DFT results

Q: What does SevenNet-l3i5 (machine-learned potential) give for cubic AlMoWNi (F-43m)?
A: The stiffness matrix element C11 is 171.8 GPa, the stiffness matrix element C12 is 187.5 GPa and the stiffness matrix element C44 is 3.82 GPa.

Task: estimate the PET-OMAD-S (machine-learned potential) result for fluorite-type NbH2 (Fm-3m).
Answer: stiffness matrix element C11 184.6 GPa, stiffness matrix element C12 193.2 GPa, stiffness matrix element C44 26.24 GPa and frequency of the highest optical mode at Γ in the computed cell 1283 cm-1

Q: What does PET-OMat-S (machine-learned potential) give for CsIn (Fd-3m)?
A: The stiffness matrix element C11 is 14.25 GPa, the stiffness matrix element C12 is 10.34 GPa and the stiffness matrix element C44 is -5.03 GPa.

Task: estimate the DFT-LDA result for CdPbSe2 (P-4m2) (remark: doubtful: the cell is unstable against strain in DFT).
Answer: stiffness matrix element C11 55.48 GPa, stiffness matrix element C12 34.46 GPa, stiffness matrix element C13 44.28 GPa, stiffness matrix element C33 59.78 GPa and stiffness matrix element C44 -25.31 GPa

Q: What does PET-OMAD-S (machine-learned potential) give for tetragonal AlAgSi (P4/nmm)?
A: The stiffness matrix element C11 is 115.0 GPa, the stiffness matrix element C12 is 69.28 GPa, the stiffness matrix element C13 is 65.96 GPa, the stiffness matrix element C33 is 144.3 GPa and the stiffness matrix element C44 is -9.68 GPa.

Task: estimate the PET-OMAD-S (machine-learned potential) result for rhombohedral MgCN2 (magnesium cyanamide) (R-3m).
Answer: stiffness matrix element C11 145.9 GPa, stiffness matrix element C12 47.14 GPa, stiffness matrix element C13 62.91 GPa, stiffness matrix element C33 371.2 GPa and stiffness matrix element C44 -2.52 GPa

Q: What does DFT (PBEsol) give for tetragonal IrCu (P4/mmm) (remark: doubtful)?
A: The stiffness matrix element C11 is 403.7 GPa.

Task: estimate the DFT (PBEsol) result for fluorite-type titanium dihydride (remark: doubtful: the cell is unstable against strain in DFT).
Answer: stiffness matrix element C11 127.9 GPa, stiffness matrix element C12 163.3 GPa and stiffness matrix element C44 -14.86 GPa

Q: What does DFT (PBEsol) give for cubic VAg3Se4 (I-43m) (remark: doubtful: the cell is unstable against strain in DFT)?
A: The stiffness matrix element C11 is 52.20 GPa, the stiffness matrix element C12 is 65.27 GPa and the stiffness matrix element C44 is 7.83 GPa.

Q: What does DFT (PBEsol) give for Cu3Au (Fm-3m) (remark: doubtful: the cell is unstable against strain in DFT)?
A: The stiffness matrix element C11 is 154.8 GPa, the stiffness matrix element C12 is 174.0 GPa and the stiffness matrix element C44 is 80.53 GPa.

Q: What does DFT (PBEsol) give for trigonal Al2BeC2 (P-3m1) (remark: doubtful: the cell is unstable against strain in DFT)?
A: The stiffness matrix element C11 is 332.2 GPa, the stiffness matrix element C12 is 161.7 GPa, the stiffness matrix element C13 is 70.18 GPa, the stiffness matrix element C33 is 221.8 GPa and the stiffness matrix element C44 is 43.20 GPa.

Task: estimate the DFT (PBEsol) result for IrCuIn2 (P4/mmm) (remark: doubtful: the cell is unstable against strain in DFT).
Answer: stiffness matrix element C11 116.6 GPa, stiffness matrix element C12 162.0 GPa, stiffness matrix element C13 134.0 GPa, stiffness matrix element C33 191.5 GPa and stiffness matrix element C44 63.82 GPa

Q: What does PET-OMAD-S (machine-learned potential) give for cubic PbAu3 (Pm-3m)?
A: The stiffness matrix element C11 is 100.3 GPa, the stiffness matrix element C12 is 106.3 GPa and the stiffness matrix element C44 is -7.45 GPa.

Task: estimate the DFT-LDA result for rhombohedral BAlN2 (R-3m) (remark: doubtful: the cell is unstable against strain in DFT).
Answer: stiffness matrix element C11 598.9 GPa, stiffness matrix element C12 321.0 GPa, stiffness matrix element C13 53.41 GPa, stiffness matrix element C33 891.9 GPa and stiffness matrix element C44 126.4 GPa

Q: What does DFT (PBEsol) give for CaP6 (Pm-3m) (remark: doubtful: the cell is unstable against strain in DFT)?
A: The stiffness matrix element C11 is 42.79 GPa, the stiffness matrix element C12 is 38.07 GPa and the stiffness matrix element C44 is -24.78 GPa.

Task: estimate the EAM (force field) result for B2 PdCu (Pm-3m).
Answer: stiffness matrix element C11 126.6 GPa, stiffness matrix element C12 146.1 GPa and stiffness matrix element C44 80.21 GPa

Task: estimate the SevenNet-l3i5 (machine-learned potential) result for trigonal In3CuAg (P3m1).
Answer: stiffness matrix element C11 60.10 GPa, stiffness matrix element C12 60.97 GPa, stiffness matrix element C13 48.54 GPa, stiffness matrix element C33 73.04 GPa and stiffness matrix element C44 5.44 GPa

Q: What does EAM (force field) give for hexagonal Ag2TaTi (P-6m2)?
A: The stiffness matrix element C11 is 145.7 GPa, the stiffness matrix element C12 is 155.0 GPa, the stiffness matrix element C13 is 69.01 GPa, the stiffness matrix element C33 is 198.4 GPa and the stiffness matrix element C44 is 16.28 GPa.

Task: estimate the PET-OMat-S (machine-learned potential) result for cubic SnPb2Li (Fm-3m).
Answer: stiffness matrix element C11 37.83 GPa, stiffness matrix element C12 41.96 GPa and stiffness matrix element C44 8.28 GPa

Task: estimate the PET-MAD-S 1.6 (machine-learned potential) result for hexagonal ScN (scandium mononitride) (P6_3mc) (on the lattice of GaN).
Answer: stiffness matrix element C11 371.8 GPa, stiffness matrix element C12 353.5 GPa, stiffness matrix element C13 355.8 GPa, stiffness matrix element C33 275.7 GPa and stiffness matrix element C44 21.67 GPa

Q: What does DFT (PBEsol) give for rhombohedral In (indium) (R-3m)?
A: The stiffness matrix element C11 is 42.98 GPa, the stiffness matrix element C12 is 30.34 GPa, the stiffness matrix element C13 is 47.78 GPa, the stiffness matrix element C33 is 52.05 GPa, the stiffness matrix element C44 is 12.51 GPa and the frequency of the highest optical mode at Γ in the computed cell is 137.2 cm-1.

Q: What does DFT (PBEsol) give for tetragonal MgNaGe (P4/nmm) (remark: doubtful: the cell is unstable against strain in DFT)?
A: The stiffness matrix element C11 is 14.83 GPa, the stiffness matrix element C12 is 44.44 GPa, the stiffness matrix element C13 is 23.91 GPa, the stiffness matrix element C33 is 48.90 GPa and the stiffness matrix element C44 is 15.57 GPa.

Q: What does SevenNet-0 (machine-learned potential) give for trigonal Cu3Pt2 (P-3m1)?
A: The stiffness matrix element C11 is 151.9 GPa, the stiffness matrix element C12 is 143.4 GPa, the stiffness matrix element C13 is 83.11 GPa, the stiffness matrix element C33 is 237.7 GPa and the stiffness matrix element C44 is -8.52 GPa.

Task: estimate the EAM (force field) result for tetragonal CuNiCoMo (I-4m2).
Answer: stiffness matrix element C11 111.3 GPa, stiffness matrix element C12 203.1 GPa, stiffness matrix element C13 121.0 GPa, stiffness matrix element C33 178.6 GPa and stiffness matrix element C44 72.98 GPa

Q: What does DFT (PBEsol) give for cubic ZrNi2Ti (Fm-3m) (remark: doubtful: the cell is unstable against strain in DFT)?
A: The stiffness matrix element C11 is 184.8 GPa, the stiffness matrix element C12 is 150.5 GPa and the stiffness matrix element C44 is -86.70 GPa.

Q: What does DFT (PBEsol) give for calcium acetylide-I?
A: The stiffness matrix element C11 is 103.8 GPa, the stiffness matrix element C12 is 31.74 GPa, the stiffness matrix element C13 is 17.07 GPa, the stiffness matrix element C33 is 246.5 GPa and the stiffness matrix element C44 is -1.96 GPa.

Task: estimate the DFT (PBEsol) result for trigonal InAg (P-3m1) (remark: doubtful: the cell is unstable against strain in DFT).
Answer: stiffness matrix element C11 73.97 GPa, stiffness matrix element C12 63.02 GPa, stiffness matrix element C13 61.64 GPa, stiffness matrix element C33 107.3 GPa and stiffness matrix element C44 -21.93 GPa

Q: What does PBEsol+D3 give for tetragonal PbCd2S3 (I-4m2) (remark: doubtful: the cell is unstable against strain in DFT)?
A: The stiffness matrix element C11 is 73.47 GPa, the stiffness matrix element C12 is 43.44 GPa, the stiffness matrix element C13 is 58.31 GPa, the stiffness matrix element C33 is 72.54 GPa and the stiffness matrix element C44 is -256.7 GPa.

Q: What does EAM (force field) give for TiTaCu2 (P-6m2)?
A: The stiffness matrix element C11 is 99.28 GPa, the stiffness matrix element C12 is 173.6 GPa, the stiffness matrix element C13 is 55.14 GPa, the stiffness matrix element C33 is 205.8 GPa and the stiffness matrix element C44 is 31.78 GPa.

Q: What does DFT (PBEsol) give for rhombohedral CuLaS2 (R-3m)?
A: The stiffness matrix element C11 is 67.96 GPa, the stiffness matrix element C12 is 35.09 GPa, the stiffness matrix element C13 is 47.87 GPa, the stiffness matrix element C33 is 120.1 GPa and the stiffness matrix element C44 is -1.29 GPa.

Q: What does EAM (force field) give for B2 titanium aluminide (remark: doubtful: the cell is unstable against strain in DFT)?
A: The stiffness matrix element C11 is 89.79 GPa, the stiffness matrix element C12 is 93.89 GPa and the stiffness matrix element C44 is 48.19 GPa.

Task: estimate the DFT (PBEsol) result for rhombohedral NaNCO (R3m) (at 8 GPa).
Answer: stiffness matrix element C11 70.34 GPa, stiffness matrix element C12 48.01 GPa, stiffness matrix element C13 61.72 GPa, stiffness matrix element C33 188.4 GPa and stiffness matrix element C44 -31.43 GPa